CoLa8Sn2 [C2/m, no. 12] / r2SCAN / logarithmic derivative of the magnetic moment with respect to volume 10.6 / bulk modulus B 41.7 GPa
ordered CaSe0.5S0.5 [P4/mmm, no. 123] / HSE06 / calculated min. direct gap 3.18 eV / calculated band gap including spin-orbit coupling 3.09 eV